Crystal	Symmetry	System	Method	Remark	Result
gaseous CrO2Me2	-	name: dimethyldioxochromium	ωB97M-V//ωB97X-D3(BJ)	not checked against measurements; unsure, as CCSD(T) disagrees; the double hybrid and the other functionals disagree	adiabatic ionization energy (the cation is rearranged) 8.04 eV; anion vertical detachment energy 3.16 eV
baddeleyite (zirconium dioxide)	-	arsenic-on-oxygen substitution, on the 4e site with 3 Zr + 1 O neighbours at a mean 2.21 Å	DD-RSH-CAM	a further charge may be stable; this method missed its lab check	highest stable charge 5 e; lowest stable charge -1 e
gaseous WSCl	-	name: chlorosulfidotungsten	binary-encounter-Bethe (BEB) theory on Hartree-Fock orbitals with an ωB97M-V threshold	not checked against measurements; Hartree-Fock's electronic state may differ from DFT's	total electron-impact ionization cross section at 10 eV 0.106 Å²; total electron-impact ionization cross section at 12 eV 0.566 Å²; total electron-impact ionization cross section at 15 eV 2.34 Å²; total electron-impact ionization cross section at 20 eV 5.30 Å²; total electron-impact ionization cross section at 30 eV 8.77 Å²; total electron-impact ionization cross section at 50 eV 11.2 Å²
gas-phase ion-pair formation e⁻ + BH(OiPr) → B(OiPr)⁺ + H⁻ + e⁻	-	-	r²SCAN-D4//ωB97X-D3(BJ)	not checked against measurements	thermochemical threshold energy at 0 K 10.18 eV
reaction Ti(CH3CH(CH3)O)(NH2)* → Ti(CH3CH(CH3)O)* + NH2* on N/Ti-terminated TiN(100)	-	-	optB88-vdW//rev-vdW-DF2	this method puts whole depositions too far uphill	reaction energy (each species adsorbed separately) 1.97 eV
clean silicon (001) 2×1 surface under an equibiaxial in-plane strain of −1.5%	-	reaction N (adatom) + Si (top layer) → N (top layer) + Si (adatom) (an adatom's exchange into the top layer), 2.29 nm² cell	r²SCAN+rVV10	not checked against measurements	activation barrier 1.03 eV; reverse barrier 0.51 eV; overall barrier (largest rise from any state to a later one) 1.03 eV
clean Cu(111) surface	-	surface Cu atom (bonded to 9 Cu, and to Mo of the adsorbate; level with the adsorbate-free surface's top heavy atom; one of 2 alike) beside the adsorbed product of the step Mo(CO)6 → Mo(CO)5* + CO*, coverage 1.14 per nm²	RPBE ΔSCF on r²SCAN+rVV10 geometries	its lab check passed, but had no case like this; the product may have lower forms	core-level Cu 2p3/2 binding energy (from the Fermi level, calibrated to one measured line) 932.73 eV; core-level Cu 2p3/2 binding-energy shift (relative to the substrate's own line) -0.08 eV
reaction NH$_3$* + I* → NH$_2$* + HI* on the Co/Si-terminated CoSi(100) surface	-	-	optB88-vdW//rev-vdW-DF2	the same calculation in rev-vdW-DF2 missed its lab check	activation barrier from the separately adsorbed reactants 1.37 eV
amorphous In-Ga mixed oxide with a molar In-to-Ga ratio of 3:1	-	In atom (with a share of the trapped electrons; neighbours O at 2.15, 2.21, 2.32, 2.44 and 2.62 Å; nearest metal Ga at 2.66 Å; 1.79 Å from the defect) at an O vacancy (charge 0; the missing O was bonded to 3 In and 1 Ga; nearest metals Ga at 1.5 Å, In at 1.8 Å, In at 2.4 Å, In at 3.3 Å and Ga at 3.3 Å)	r²SCAN ΔSCF	not checked against measurements; a learned potential made the glass	core-level In 3d binding-energy shift (relative to its element's mean in the defect-free film) -0.08 eV
CH_ad → C$_{ad}$ + H_ad on the (10$\bar{1}$1) surface of Ru	-	-	harmonic transition-state theory on r²SCAN+rVV10//rev-vdW-DF2	the same calculation in rev-vdW-DF2 missed its lab check on barriers	log10 of the forward rate constant in s⁻¹ (200 °C) 5.3; log10 of the forward rate constant in s⁻¹ (300 °C) 6.8; log10 of the forward rate constant in s⁻¹ (400 °C) 7.8; log10 of the backward rate constant in s⁻¹ (300 °C, per site at unit coverages) 4.0
reaction NiCp2* + H* → Ni(Cp)* + CpH* on Ni/Si-terminated NiSi(111)	-	-	RPBE//rev-vdW-DF2	the surface itself rearranges; the saddle is only one stage's, and another may be higher; DFT didn't follow the whole path	activation barrier from the separately adsorbed reactants 1.94 eV
CH$_3$NH$_2$* → CH$_3$* + NH$_2$* on Mo(321)	-	-	RPBE//rev-vdW-DF2	not checked against measurements	reaction energy (each species adsorbed separately) -1.66 eV
3C-silicon carbide	-	defect pair of a boron-on-silicon substitution and a boron-on-silicon substitution, in its lowest form at each charge	DD-r²SCAN	not checked against measurements	lowest principal value of the elastic dipole (positive if it expands the crystal) (charge 0) -20.6 eV; middle principal value of the elastic dipole (positive if it expands the crystal) (charge 0) -16.6 eV; highest principal value of the elastic dipole (positive if it expands the crystal) (charge 0) -4.8 eV
gaseous TiCl3(OEt)	-	name: trichloro(ethoxo)titanium	binary-encounter-Bethe (BEB) theory on Hartree-Fock orbitals with an ωB97M-V threshold	not checked against measurements; Hartree-Fock's electronic state may differ from DFT's	total electron-impact ionization cross section at 100 eV 17.7 Å²; total electron-impact ionization cross section at 200 eV 14.2 Å²; total electron-impact ionization cross section at 500 eV 8.40 Å²; total electron-impact ionization cross section at 1000 eV 5.11 Å²
free pair of neutral palladium and bismuth atoms	-	lowest electronic state found, relative to the separate atoms	scalar-relativistic LDA	not checked against measurements	interaction energy (0.9 Å apart) 506.4 eV; interaction energy (1 Å apart) 320.6 eV; interaction energy (1.1 Å apart) 207.2 eV
AsNiTa	Pnma	r2SCAN structure, axes b < a < c	r²SCAN + SOC + Boltzmann transport with a constant relaxation time	the same calculation in r2SCAN missed its lab check on Hall coefficients for a constant mean free path; a component's sign depends on the scattering that is assumed	ordinary weak-field Hall coefficient at 295 K (negative if electron-like) (field along a) 6.86 ×10⁻¹⁰ m³/C; ordinary weak-field Hall coefficient at 295 K (negative if electron-like) (field along b) 47.0 ×10⁻¹⁰ m³/C; ordinary weak-field Hall coefficient at 295 K (negative if electron-like) (field along c) -71.7 ×10⁻¹⁰ m³/C; ordinary weak-field Hall coefficient at 295 K (negative if electron-like) (averaged over directions) -5.95 ×10⁻¹⁰ m³/C
the gas-phase dissociation SeBr3 → SeBr2 + Br	-	-	PBE0-D3(BJ)//ωB97X-D3(BJ)	not checked against measurements	bond dissociation energy at 0 K 0.93 eV
SiBr* ⟶ Br* + Si* dissociation on the Si-terminated (10$\bar{1}$2) facet of NbSi$_2$	-	-	harmonic transition-state theory on r²SCAN+rVV10//rev-vdW-DF2	the same calculation in rev-vdW-DF2 missed its lab check on barriers; no saddle, as the path falls straight to the products	log10 of the forward rate constant in s⁻¹ (200 °C) 4.9; log10 of the forward rate constant in s⁻¹ (300 °C) 6.3; log10 of the forward rate constant in s⁻¹ (400 °C) 7.2; log10 of the backward rate constant in s⁻¹ (300 °C, per site at unit coverages) 5.0
Zr5AgSb3	P63/mcm	r2SCAN structure	r²SCAN + SOC	-	mean Fermi velocity 3.79 ×10⁵ m/s
bare W(110)	-	reaction [C5H14NSi]* + Hf(NMe2)4 → NMe2* + [C5H14NSi]Hf(NMe2)3* (Hf(NMe2)4 = tetrakis(dimethylamido)hafnium) at a full inhibitor layer of (dimethylamino)trimethylsilane (bound by SiMe3(NMe2) → SiC5H14N* + ½ H2; 2.0 per nm²), 1.48 nm² cell, gas at 10 Pa	transition-state theory on r²SCAN+rVV10	not checked against measurements; with estimated vibrations	log10 of the prefactor of the reaction from the adsorbed state in s⁻¹ (250 °C) 8.5; log10 of the rate constant of the reaction from the adsorbed state in s⁻¹ (250 °C) -13.0
Au single atom + 2 V_Se2 (adjacent columns) in free-standing 1H-WSe$_2$ monolayer	-	-	rev-vdW-DF2 on r²SCAN+rVV10 geometries	the same calculation in r2SCAN+rVV10 missed its lab check	binding energy (at its deepest site, against the free atom, positive if bound) 2.99 eV; energy relative to the free atom (at the transition state for passing through) -1.70 eV; energy relative to an adatom on the pristine sheet (at its deepest site) -2.13 eV; energy relative to an adatom on the pristine sheet (at the transition state for passing through) -0.84 eV
free pair of neutral vanadium and zirconium atoms	-	lowest electronic state found, the interaction energy over the bare nuclei's repulsion	scalar-relativistic r²SCAN	not checked against measurements; r2SCAN's free V atom has a configuration that isn't the lowest in CCSD(T); r2SCAN's free Zr atom has a configuration that isn't the lowest in CCSD(T)	screening function (1.5 Å apart) 0.000620; screening function (1.6 Å apart) 0.000190; screening function (1.8 Å apart) -0.000216; screening function (2 Å apart) -0.000324
vacancy of S in free-standing monolayer WSSe (Janus 2H)	-	-	dielectric-dependent range-separated hybrid r²SCAN	such values missed their lab check	transition level above valence band (0/-1) 2.21 eV; transition level below conduction band (0/-1) 0.56 eV; transition level relative to the vacuum level (0/-1) -3.91 eV
amorphous multicomponent oxide with In, Ga and Zn cations in a mole ratio of 1:1:2	-	O atom (bonded to 1 Ga and 3 Zn; 3.89 Å from the defect) at interstitial H (charge +1; as a hydroxyl; nearest metals Zn at 2.6 Å, In at 2.6 Å, In at 2.8 Å, Zn at 2.8 Å and Ga at 3.0 Å)	HSE06 on r²SCAN geometries	such values missed their lab check; a learned potential made the glass	quadrupole coupling C_Q of ¹⁷O 1.89 MHz